Computed values

Q: What does DFT (PBEsol) give for intermetallic Ti3Ru2Ir (space group P4/mmm)?
A: The electronic DOS in a window of about ±0.2 eV centered on the Fermi energy is 0.602 states/eV per atom, the Hill-averaged shear modulus GH is 91.34 GPa, the E_Hill is 242.8 GPa, the elastic stiffness coefficient c11 is 330.9 GPa, the elastic stiffness coefficient c12 is 204.0 GPa and the elastic stiffness coefficient c13 is 165.2 GPa.